DFT results

* CH₂ adsorbed on the Rh(211) surface: r²SCAN+rVV10//rev-vdW-DF2 (remark: the same calculation in rev-vdW-DF2 missed its lab check; the slab's lower magnetic state isn't used) E_f (vs. CH₄(g), H₂(g)) 0.52 eV
* interstitial chlorine in amorphous InGaZnO₄, at a site where it rests at charge -1 as a chloride ion, with Cl bonded to In at 2.57 Å, In at 2.71 Å, In at 2.99 Å, Fermi level at the conduction band minimum, against ½Cl2: DFT-HSE06 (remark: a learned potential made the glass; not checked against measurements; one site in one model) E_form, charge state -1 -1.04 eV
* SiH₂OH adsorbed on the Mo(111) surface: r²SCAN+rVV10//rev-vdW-DF2 (remark: the same calculation in rev-vdW-DF2 missed its lab check) formation energy relative to H₂O(g), SiH₄(g) and H₂(g) -3.84 eV
* substitutional N at the O site in a-InGaZnO with In:Ga:Zn = 2:2:1, at an O site originally bonded to Ga at 1.93 Å, In at 2.09 Å, Zn at 2.15 Å, In at 2.15 Å, Fermi level at the conduction band minimum, against ½N2 and ½O2: DFT-HSE06 (remark: a learned potential made the glass; not checked against measurements, and a related check on crystals missed; a single hole may be bound too weakly; one site in one model) E_form, charge state 0 4.93 eV
* NBN adsorbed on the Ru(0001) surface: r²SCAN+rVV10//rev-vdW-DF2 (remark: the same calculation in rev-vdW-DF2 missed its lab check) formation energy relative to NH₃(g), BH₃(g) and H₂(g) -1.10 eV
* CCHCH₂CHCCH₂CH₂CO adsorbed on the Ir(111) surface: RPBE//rev-vdW-DF2 (remark: the same calculation in rev-vdW-DF2 missed its lab check) formation energy relative to CH₄(g), H₂O(g) and H₂(g) 9.56 eV
* cyclo[CH₂CH₂CH₂CH₂CH]* on Si-terminated hexagonal MoSi₂(101̄1): r²SCAN+rVV10//rev-vdW-DF2 (remark: the same calculation in rev-vdW-DF2 missed its lab check) E_f (vs. CH₄(g), H₂(g)) 3.53 eV
* CH₃NC(CH₂)NCH₃ adsorbed on the Si-terminated CoSi₂(111) surface precovered with 16.1 Si atoms/nm², 1.12 nm² cell: rev-vdW-DF2 (remark: this method missed its lab check on clean surfaces) formation energy relative to CH₄(g), NH₃(g) and H₂(g) 3.97 eV, coverage-induced change in adsorption energy from the clean surface (positive if weaker) 0.36 eV
* CH3CH2CH2 adsorbed on Si-terminated TiSi(210) (axes b < c < a): r²SCAN+rVV10//rev-vdW-DF2 (remark: the same calculation in rev-vdW-DF2 missed its lab check) E_f (vs. CH₄(g), H₂(g)) 1.76 eV
* CH₃C(CH₃)N adsorbed on the Ni(111) surface: r²SCAN+rVV10//rev-vdW-DF2 (remark: the same calculation in rev-vdW-DF2 missed its lab check) formation energy relative to CH₄(g), NH₃(g) and H₂(g) 1.97 eV
* SiBr(CH3)2 adsorbed on W(110): RPBE//rev-vdW-DF2 (remark: the same calculation in rev-vdW-DF2 missed its lab check; some starts fell apart, so it may be short-lived) ΔEf [CH₄(g)/SiH₄(g)/HBr(g)/H₂(g) reference] 1.47 eV
* O_i defect in amorphous In-Ga-Zn oxide, cation ratio In:Ga:Zn = 3:2:1, at a site where it rests at charge 0 as a peroxide ion, with O bonded to Ga at 1.89 Å, Ga at 2.06 Å, and O bonded to Ga at 2.08 Å, In at 2.15 Å, In at 2.34 Å, Fermi level at the conduction band minimum, against ½O2: HISS (remark: a learned potential made the glass; not checked against measurements, and a related check on crystals missed; a single hole may be bound too weakly; one site in one model) E_form, charge state -1 0.04 eV